Calculated properties

O$_6$STe in No. 148, at 3 GPa | TPSS | theoretical band gap E$_g$: 1.5 eV
ordered GaP$_{0.5}$As$_{0.5}$ in No. 156 | DFT (PBEsol) | c$_{33}$: 171.2 GPa | c$_{44}$: 38.20 GPa | Poisson's ratio from the Hill-averaged bulk and shear moduli: 0.244 | hardness (Vickers, empirical estimate): 7.146 GPa | longitudinal sound velocity v$_l$ (polycrystalline): 5.413 km s⁻¹ | transverse sound velocity v$_t$ of the polycrystalline aggregate: 3.148 km s⁻¹
Ba4PdO6 in R-3c, +2.4% biaxial strain in the (10-10) plane | r2SCAN meta-GGA (remark: doubtful) | electron band mass: 2.24 m_e
AlIn$_2$N$_3$ in No. 36, -2% uniaxial strain along [010] | DFT (PBEsol) | unit cell dimension a: 10.26 angstrom | b: 5.744 angstrom | length of lattice vector c: 5.471 angstrom | volumetric mass density: 6.153 g/cm³ | mean nearest-neighbour distance: 1.976 angstrom | shortest In–neighbor distance in the first coordination shell: 2.142 angstrom
CuS$_2$Zn in No. 115, -1% biaxial strain in the (110) plane | SevenNet-l3i5 (machine-learned potential) | strain-induced change in total energy: 0.619 meV per atom | average in-plane normal stress (+ tensile, − compressive): -0.525 GPa
Al$_2$AsGa$_2$N$_3$ in No. 6, -1% uniaxial strain along [100] | DFT (PBEsol) | unit cell dimension a: 5.423 angstrom | b: 3.348 angstrom | length of lattice vector c: 5.856 angstrom | volumetric mass density: 4.847 g/cm³ | mean nearest-neighbour distance: 1.974 angstrom | shortest Al–neighbor distance in the first coordination shell: 1.844 angstrom
Cu2CdGeSe4 in I-42m | DFT (PBE) | enthalpy of formation: -0.3 eV atom⁻¹
CoRh$_7$Ru$_6$ in No. 156, -1% biaxial strain in the (0001) plane | DFT (PBE) | out-of-plane strain normal to (0001): 0.616 %